DFT results

hexagonal AlCo3 (P-6m2) by MACE-MPA-0 (machine-learned potential) => ΔHf -0.07 eV per atom
tetragonal Co2SO6 (P4_2/mnm) by PBE+U => ΔHf -1.16 eV per atom
orthorhombic HfZr2TiN4 (Pmm2), (001)-plane biaxial strain: +2% by GGA-PBE => density of states within about 0.2 eV of the Fermi energy 0.318 states/eV per atom
hexagonal zinc diselenide (ZnSe2) (P6_3/mmc) by LDA (remark: doubtful) => density of states within about 0.2 eV of the Fermi energy 0.641 states/eV per atom
orthorhombic ordered Zr0.2Ti0.8N (Immm), (001) in-plane biaxial strain of +2%, no out-of-plane cell relaxation by r²SCAN => density of states within about 0.2 eV of the Fermi energy 0.442 states/eV per atom, E_strain 15.77 meV per atom, avg. in-plane stress (+ = tension) 12.33 GPa
rocksalt lead selenide (Fm-3m) by LDA (remark: without LO-TO splitting) => maximum zone-center phonon frequency (no LO-TO splitting) 53 cm-1 [measured: zone-centre TO phonon 5.4 meV (far-infrared reflection)]
tetragonal Hf2SnSiO8 (I-4m2) by r²SCAN => effective mass of electrons 0.58 mₑ
rhombohedral TiYSc2O6 (R32) by r²SCAN => volume 12.3 Å³/atom